Task: estimate the PET-OMat-S (machine-learned potential) result for CSi3Ge4 in P3m1.
Answer: formation energy from the elements 0.3 eV atom⁻¹

Q: What does HSEsol give for hexagonal NaCaAt3 in P6_3/mmc (external pressure of 1 GPa)?
A: The calculated band-gap energy is 2.3 eV.

Task: estimate the r2SCAN result for monoclinic LiAgO2 in C2/c.
Answer: formation energy from the elements -0.8 eV atom⁻¹

Task: estimate the PET-OMat-S (machine-learned potential) result for orthorhombic SrCaCd2 in Amm2 (remark: without LO-TO splitting).
Answer: top zone-centre optical mode 133 cm^-1

Q: What does LDA give for rhombohedral GaAlNP in R3m?
A: The average volume per atom is 15 Å^3/atom.

Q: What does PBEsol give for orthorhombic NiPt3 in Pmmm?
A: The net magnetic moment μ is 0.3 Bohr magnetons per atom.

Task: estimate the PBEsol result for cubic Sr4As in Pm-3m (remark: doubtful).
Answer: electron-phonon resistivity at 300 K 97 μΩ·cm

Task: estimate the HSE03 result for tetragonal CuPt2Zn in I-4m2.
Answer: electronic density of states near the Fermi level (within about 0.2 eV) 0.449 states/eV per atom and mean magnitude of the group velocity on the Fermi surface 6.008 10⁵ m/s

Q: What does PBE0-1/3 give for tetragonal Na2InGaSe4 in I-4 (external pressure of 1 GPa)?
A: The average volume per atom is 27 Å^3/atom.

Task: estimate the SevenNet-l3i5 (machine-learned potential) result for Ca4N2ClI in R-3m (+1.2% biaxial strain in the (11-20) plane).
Answer: average volume per atom 22 Å^3/atom

Task: estimate the rVV10 result for trigonal AlGa3Se4F4 in P3m1 (constrained to the AlGa3S4F4 lattice).
Answer: calculated band-gap energy 2.6 eV

Task: estimate the SevenNet-0 (machine-learned potential) result for tetragonal Zn3Sc2Os in P4/mmm.
Answer: formation energy from the elements -0.4 eV atom⁻¹